First-principles data

With DFT-r2SCAN, we obtain for K2NiF4-type RuBa2O4 (remark: the magnetic order is undecided) a magnetization M of 0.29 μ_B/atom.

With r2SCAN+rVV10, we obtain for SnMgNa2Se4 [C2/c, No. 15] a magnetization M of 0.00 μ_B/atom.

Calculations on CuAcS2 [Pnma, No. 62] with DFT-r2SCAN yield a magnetization M of 0.00 μ_B/atom.

With DFT-r2SCAN, we obtain for Rh2LiGe2 [P4/mbm, No. 127] a magnetization M of 0.00 μ_B/atom.

With DFT-HSE06, we obtain for YLiTe2 [C2/m, No. 12] a magnetization M of 0.00 μ_B/atom.

With r2SCAN+rVV10, we obtain for AgCsBr2 [P4/nmm, No. 129] a magnetization M of 0.00 μ_B/atom.

Calculations on Co2CaSb2 [I4/mmm, No. 139] with DFT-r2SCAN yield a magnetization M of 0.36 μ_B/atom.

Calculations on Al3Fe2Li5O10 [C2/m, No. 12] with r2SCAN+U yield a magnetization M of 0.00 μ_B/atom.

With DFT-HSE06, we obtain for SrGeAs2O8 [C2/m, No. 12] a magnetization M of 0.00 μ_B/atom.

With DFT-r2SCAN, we obtain for AlLiSiO4 [Imma, No. 74] a magnetization M of 0.00 μ_B/atom.

With DFT-r2SCAN, we obtain for CrBa3O5 [I4/mcm, No. 140] a magnetization M of 0.00 μ_B/atom.

Calculations on Au3Cs3Sb2 [R-3m, No. 166] with r2SCAN+rVV10 yield a magnetization M of 0.00 μ_B/atom.

With optB86b-vdW, we obtain for boron trifluoride (BF3) [P3_121, No. 152] a magnetization M of 0.00 μ_B/atom.

With r2SCAN+U, we obtain for FeCdF4 [P2_1/c, No. 14] a magnetization M of 0.00 μ_B/atom.

With r2SCAN+rVV10, we obtain for La2Os2S [P63/mmc] a magnetization M of 0.00 μ_B/atom.

Calculations on dysprosium arsenate (DyAsO4) [I4_1/amd, No. 141] with DFT-PBE (remark: 4f moments left out) yield a magnetization M of 0.00 μ_B/atom.